| formula | theory | remark | adsorption zero-point energy difference, adsorbed minus free state [eV] | work function shift on adsorption at 1 adsorbate per 1.01 nm² [eV] | highest-frequency harmonic mode of the adsorbate [cm-1] |
|---|---|---|---|---|---|
| Al(CH3)2Cp adsorbed on Al/Ru-terminated RuAl(110) | rev-vdW-DF2 | an adsorbate's ring lies on the surface, and has nearly left its metal; some starts fell apart, so it may be short-lived | -0.06 | -0.83 | 3075 |